Calculations on Li5OCl3 (P4/nmm) (no spin) with DFT (r2SCAN) yield a G of 28 GPa and a Young's modulus of 68 GPa.

With DFT (r2SCAN), we obtain for double perovskite ReMnCa₂O₆ a G of 63 GPa and a Young's modulus of 162 GPa.

Calculations on EuB₂O₄ (europium(II) metaborate) (No. 15) with DFT (r2SCAN) yield a G of 36 GPa and a Young's modulus of 94 GPa.

Calculations on Pd₂ScGe (No. 62) with DFT (r2SCAN) yield a G of 47.1 GPa and a Young's modulus of 127 GPa.

Calculations on ScGdB₄ (No. 191) with DFT (r2SCAN) yield a G of 166 GPa and a Young's modulus of 379 GPa.

Calculations on BiZrSc (No. 139) with DFT (r2SCAN) yield a G of 24 GPa and a Young's modulus of 67 GPa.

Calculations on BeTiB (No. 194) with DFT (r2SCAN) yield a G of 138 GPa and a Young's modulus of 331 GPa.

With DFT (r2SCAN), we obtain for RhRuLiSb (No. 129) (spin-paired calculation) a G of 89 GPa and a Young's modulus of 229 GPa.

Calculations on Li₃SbO₄ (lithium orthoantimonate) (No. 13) with DFT (r2SCAN) yield a G of 64 GPa and a Young's modulus of 158 GPa.

Calculations on Zr2Co3Si (P63/mmc) with DFT (r2SCAN) yield a G of 91 GPa and a Young's modulus of 237 GPa.

With DFT-PBE, we obtain for Zn₂MgLa (No. 225) a G of 30 GPa and a Young's modulus of 75 GPa.

With DFT (r2SCAN), we obtain for FeTiSi (No. 189) (spin-paired calculation) a G of 97 GPa and a Young's modulus of 251 GPa.

Calculations on NiTa (No. 221) with DFT (r2SCAN) yield a G of 33 GPa and a Young's modulus of 94 GPa.

Calculations on Gd2OsIr3 (R-3m) with DFT (r2SCAN) yield a G of 77 GPa and a Young's modulus of 205 GPa.

Calculations on TlIrS2 (P63/mmc) with r2SCAN+rVV10 yield a G of 33 GPa and a Young's modulus of 88 GPa.

With DFT-PBE, we obtain for In₃Ag₁₂Tm₅ (No. 166) a G of 16.7 GPa and a Young's modulus of 47 GPa.